Crystal, System, Method, Remark, Transition level above valence band of amorphous Al2SiO5 (+2/-2) [eV], Transition level below conduction band of amorphous Al2SiO5 (+2/-2) [eV]
V_Ga near the Al₂SiO₅/GaN(0001) interface, "GaN side of interface 1, the Ga-face (0001) of GaN facing Al₂SiO₅, 3.5 Å in, 4 N neighbours", HSE, one site in one model; the defect moves or rebonds away from this site; includes a wider rearrangement of the stack; not converged with the cell's size; this method missed its lab check, 2.79, 2.93